Crystal  System  Theory  Remark  In 1s BE shift (initial state only) vs. mean In BE of the defect-free film [eV]  Initial-state In 1s core-level binding energy shift relative to the same atom in the defect-free structure [eV]
low-density amorphous InGaZnO4 (5.24 g/cm³)  In atom (bonded to 5 O; 3.39 Å from the defect) at interstitial H (charge -1; as H on metal; nearest metals In at 1.8 Å, In at 2.9 Å, Zn at 3.3 Å, In at 3.4 Å and Zn at 3.5 Å)  r²SCAN  not checked against measurements; a learned potential made the glass; usually not the lowest form at this charge; without the cell's charged background, about 0.2 eV higher per unit of positive charge; with the core hole its sign may differ  -0.34  -0.01